formula  symmetry  theory  lowest optical phonon at the zone centre (negative if imaginary) [cm⁻¹]
Cu2CdSiSSe3  Cm  PET-MAD-S 1.6+D3(BJ) (machine-learned potential)  42.36